Calculated properties

diffusion of the pair of substitutional Cl and a vacancy on Ni sites along the Σ5 (210)[001] symmetric tilt grain boundary in CsCl-type NiAl | RPBE (remark: not checked against measurements; a lower path may exist) | Em along [001]: 1.47 eV | Em along [1-20]: 2.43 eV | excess migration barrier over bulk for the easiest direction: -1.11 eV | migration barrier in the easiest direction minus the bulk's, plus the segregation energy: -2.64 eV